Computed values

| Formula | Case | Method | Remark | Result |
|---|---|---|---|---|
| α-cristobalite SiO2(101) with 2.4 OSiMe3 and 2.4 OH per nm² | surface O atom (bonded to H and Si; 3.3 Å below the surface's top heavy atom; one of 4 alike) | PBEsol ΔSCF on r2SCAN+rVV10 geometries | its lab check passed, but had no case like this; one of several forms of this termination | vacuum-referenced O 1s core-level binding energy calibrated against one experimental peak 537.68 eV; O 1s binding energy shift relative to the substrate peak 0.46 eV |
| the gas-phase dissociation GaMe2(NMe2) → GaMe2 + NMe2 | - | B2GP-PLYP-D3(BJ)//ωB97X-D3(BJ) | not checked against measurements | bond cleavage energy at 0 K 3.48 eV |
| gas-phase reaction AsH2(OMe) → AsH2 + OMe | - | ωB97M-V//PBE0-D3(BJ) | not checked against measurements | BDE_298 271.1 kJ mol⁻¹; Gibbs free energy change of the reaction at 298 K and 1 bar 223 kJ mol⁻¹; Gibbs free energy change of the reaction at 500 K and 1 bar 189 kJ mol⁻¹; Gibbs free energy change of the reaction at 700 K and 1 bar 157 kJ mol⁻¹ |
| O-vacancy defect in an a-Ga-Zn-O film composition of Ga:Zn = 2:1 (atomic) | O site coordinated to 3 Ga, mean of 9 sites | HSE06 hybrid DFT | a learned potential made the glass; not checked against measurements | Em,min for one vacancy hop, q = +2 0.80 eV |